DFT results

SiC (space group F-43m), N on C's site at the coherent twin boundary on (111), a rotation twin, charge +1 by PBEsol on r2SCAN geometries (remark: not checked against measurements) → dopant segregation energy at the site closest to the fault plane, taken from the side of the polar fault with the lower dopant energy, negative values meaning segregation is favored 0.041 eV, dopant segregation energy at the most favorable site near the fault, taken from the side of the polar fault with the lower dopant energy, negative values meaning segregation is favored 0.015 eV
Ru (space group P63/mmc), Al on Ru's site at the coherent twin boundary on (10-12) by RPBE on r2SCAN geometries (remark: not checked against measurements; the reference site may not be converged) → segregation energy at the smaller site in the fault plane (negative = bound) -0.474 eV
Cu (space group Fm-3m), Sb on Cu's site at the extrinsic stacking fault on (111) by RPBE on r2SCAN geometries (remark: not checked against measurements) → segregation energy at the site closest to the fault plane (negative = bound) -0.101 eV